formula  space group  case  measured  method  remark  result
cubic perovskite PbZrO$_{3}$  -  -  -  revPBE  -  electron effective mass 0.28 mₑ
Ba2FeNbO6  P4/mmm  -  -  GGA-PBE  -  magnetic moment per atom 0.42 Bohr magnetons per atom
CuScO$_{2}$  P6$_{3}$/mmc  in the CuInO$_{2}$ lattice  -  GGA-PBE  doubtful  hole conductivity effective mass (directional harmonic mean) 7.321 mₑ
ordered PbS$_{0.5}$Se$_{0.5}$  P4/mmm  at 4 GPa  -  r²SCAN  -  relative change in volume ΔV/V$_{0}$ -6.196 %
ZnSnO$_{2}$  P4mm  -  -  rVV10  -  formation energy per atom -1.26 eV per atom
Cu$_{2}$As$_{2}$O$_{7}$  C2  -  -  SevenNet-l3i5 (machine-learned potential)  not the ground state  formation energy per atom -0.90 eV per atom
MgCdPI  P3m1  (0001) biaxial strain, ε = +0.5%  -  PBEsol+D3(BJ)  -  volume 28.7 Å³ per atom
Sr6N2PSb  P4/mmm  -  -  PBE+D3(BJ)  doubtful: it includes the strain energy of another functional's geometry  formation energy per atom -0.96 eV per atom
zinc-blende CdS  -  (110) biaxial strain, ε = -0.5%  unstrained CdS (sphalerite, F-43m): band gap = 2.42 eV (298 K)  GGA-PBE  -  calculated smallest valence-to-conduction band gap at the same k-point 1.034 eV
PtIrAgCu  P3m1  -  -  GGA-PBE  -  volume 15.0 Å³ per atom
Na3HF2  C2/m  -0.8% uniaxial strain along [100]  -  GGA-PBE  -  cell length a 10.51 Å; lattice constant b 4.736 Å; lattice parameter c 6.703 Å; crystallographic density D$_{x}$ 2.264 g/cm3; mean nearest-neighbor separation 2.343 Å; minimum first-shell coordination distance d$_{min}$ of F 2.332 Å
ordered Sn$_{0.1}$Ge$_{0.9}$  Imm2  (100) biaxial strain, ε = -3%  -  GGA-PBE  -  ΔE vs. the undeformed cell 19.16 meV atom⁻¹; average in-plane stress (σ$_{xx}$ + σ$_{yy}$)/2 (tensile > 0) -4.178 GPa